Task: estimate the DFT (r2SCAN) result for a dilute Hf solute in HfTi15N16 (Im-3m).
Answer: dopant solution energy -2.50 eV, dissolution energy per dopant atom at saturation 0.30 eV, ΔV per solute atom 5.1 Å3 and binding energy E_bind between a dopant atom and a vacancy 0.12 eV

Task: estimate the DFT (r2SCAN) result for a single cadmium impurity atom in Ag24CdSn7 (#44).
Answer: dopant solution energy -0.25 eV, dissolution energy per dopant atom at saturation -0.03 eV, ΔV per solute atom -4.0 Å3 and binding energy E_bind between a dopant atom and a vacancy -0.06 eV

Task: estimate the DFT (r2SCAN) result for a single cadmium impurity atom in Hf15CdSi16 (#8) (remark: with the Cd on Si).
Answer: dopant solution energy 1.38 eV, dissolution energy per dopant atom at saturation 1.38 eV, ΔV per solute atom 9.8 Å3 and binding energy E_bind between a dopant atom and a vacancy -0.20 eV

Q: What does DFT (r2SCAN) give for a dilute Pd solute in Zr15PdSi16 (C2) (remark: with the Pd on Si)?
A: The dopant solution energy is -0.62 eV, the dissolution energy per dopant atom at saturation is 0.55 eV, the ΔV per solute atom is 6.1 Å3 and the binding energy E_bind between a dopant atom and a vacancy is -0.49 eV.

Q: What does DFT (r2SCAN) give for a single lithium impurity atom in LiCo11Ga24 (#139) (remark: with the Li on Ga)?
A: The dopant solution energy is -0.19 eV, the dissolution energy per dopant atom at saturation is 0.35 eV and the ΔV per solute atom is -0.3 Å3.

Task: estimate the DFT (r2SCAN) result for a single silver impurity atom in Nb15AgB16 (#35).
Answer: dopant solution energy 3.32 eV, dissolution energy per dopant atom at saturation 3.32 eV, ΔV per solute atom 0.8 Å3 and binding energy E_bind between a dopant atom and a vacancy 0.88 eV

Q: What does DFT (r2SCAN) give for a single zirconium impurity atom in ZrTa11Si24 (#5)?
A: The dopant solution energy is -1.46 eV, the dissolution energy per dopant atom at saturation is 0.52 eV, the ΔV per solute atom is 5.5 Å3 and the binding energy E_bind between a dopant atom and a vacancy is 0.01 eV.

Task: estimate the DFT (r2SCAN) result for a single cadmium impurity atom in Pt15CdSi24 (#156) (remark: with the Cd on Si).
Answer: dopant solution energy -0.25 eV, dissolution energy per dopant atom at saturation -0.21 eV, ΔV per solute atom 6.3 Å3 and binding energy E_bind between a dopant atom and a vacancy -0.16 eV

Q: What does DFT (r2SCAN) give for a dilute Au solute in Co11AuGa24 (I4/mmm) (remark: with the Au on Ga)?
A: The dopant solution energy is 0.10 eV, the dissolution energy per dopant atom at saturation is 0.31 eV, the ΔV per solute atom is 4.9 Å3 and the binding energy E_bind between a dopant atom and a vacancy is 0.15 eV.